Simulation summary

According to LAK on r2SCAN geometries, an O atom (bonded to 2 In and 1 Ga at 1.83 to 2.13 Å) in low-density amorphous InGaZnO$_{4}$ (4.75 g/cm³) (pristine structure from quench run 8) (remark: such values missed their lab check; a learned potential made the glass) has a ¹⁷O quadrupolar coupling constant C_Q of 3.79 MHz.
According to HSE06 on r2SCAN geometries, an O atom (bonded to 2 In and 2 Zn; 3.51 Å from the defect) at an O vacancy (charge 0; the missing O was bonded to 3 In and 1 Zn; nearest metals In at 1.7 Å, In at 1.9 Å, Zn at 2.2 Å, In at 2.7 Å and In at 3.5 Å) in amorphous InGaZnO_x (In/Ga/Zn molar ratio 5/1/3) (remark: such values missed their lab check; a learned potential made the glass) has a ¹⁷O quadrupolar coupling constant C_Q of -3.59 MHz.